Computed values

crystal; space group; case; theory; remark; result
β-gallium oxide; C2/m; Ga vacancy neighboring the H interstitial (V_Ga–H_i), charge -2, at a 4-fold site of Ga, 4-fold site of Ga and a 4-fold site of Ga, C1 symmetry, local vibrational mode: the highest of 2, mainly a stretch of O-H; DFT (r2SCAN); -; "single-mode anharmonic fundamental ν_01 3436 cm⁻¹; ν_anh(0→2) 6679 cm⁻¹; anharmonic fundamental frequency with H replaced by D 2538 cm⁻¹; anharmonicity-corrected H/D isotopic wavenumber ratio 1.354; relative frequency shift due to anharmonicity Δν_anh/ν_harm -5.1 %"
silicon; -; Si vacancy neighboring the H interstitial (V_Si–H_i), charge 0, Cs symmetry, local vibrational mode: the highest of 3, mainly a stretch of Si-H; DFT (r2SCAN); -; "single-mode anharmonic fundamental ν_01 2068 cm⁻¹; ν_anh(0→2) 4039 cm⁻¹; anharmonic fundamental frequency with H replaced by D 1505 cm⁻¹; anharmonicity-corrected H/D isotopic wavenumber ratio 1.374; relative frequency shift due to anharmonicity Δν_anh/ν_harm -4.3 %"
polar orthorhombic hafnium oxide; Pca2_1; C-on-O substitution neighboring the H interstitial (C_O–H_i), charge -1, at a 4-fold site of O, C1 symmetry, local vibrational mode: the highest of 3, mainly a stretch of C-H; DFT (r2SCAN); -; "single-mode anharmonic fundamental ν_01 2835 cm⁻¹; ν_anh(0→2) 5519 cm⁻¹; anharmonic fundamental frequency with H replaced by D 2114 cm⁻¹; anharmonicity-corrected H/D isotopic wavenumber ratio 1.341; relative frequency shift due to anharmonicity Δν_anh/ν_harm -5.0 %"
2H-tungsten diselenide; -; H interstitial neighboring the H interstitial (H_i–H_i), 2H polytype, at the measured lattice, charge 0, Ci but nearly C2h symmetry, local vibrational mode: the highest of 5, mainly a stretch of H-H; DFT (r2SCAN); -; "single-mode anharmonic fundamental ν_01 3873 cm⁻¹; ν_anh(0→2) 7445 cm⁻¹; anharmonic fundamental wavenumber with deuterium substituted for both hydrogen atoms 2801 cm⁻¹; anharmonicity-corrected H/D isotopic wavenumber ratio 1.383; relative frequency shift due to anharmonicity Δν_anh/ν_harm -6.8 %"
gallium nitride; -; Mg-on-Ga substitution neighboring the H interstitial (Mg_Ga–H_i), charge 0, Cs symmetry, local vibrational mode: the highest of 4, mainly a stretch of N-H; DFT (r2SCAN); -; "single-mode anharmonic fundamental ν_01 3154 cm⁻¹; ν_anh(0→2) 6143 cm⁻¹; anharmonic fundamental frequency with H replaced by D 2335 cm⁻¹; anharmonicity-corrected H/D isotopic wavenumber ratio 1.351; relative frequency shift due to anharmonicity Δν_anh/ν_harm -4.8 %"
β-Si3N4; P63/m; interstitial H next to interstitial O, charge +1, C1 symmetry, local vibrational mode: the highest of 2, mainly a stretch of O-H; DFT (r2SCAN); the neighbours' giving way would lower it by roughly 1%; "single-mode anharmonic fundamental ν_01 3284 cm⁻¹; ν_anh(0→2) 6369 cm⁻¹; anharmonic fundamental frequency with H replaced by D 2430 cm⁻¹; anharmonicity-corrected H/D isotopic wavenumber ratio 1.351; relative frequency shift due to anharmonicity Δν_anh/ν_harm -5.5 %"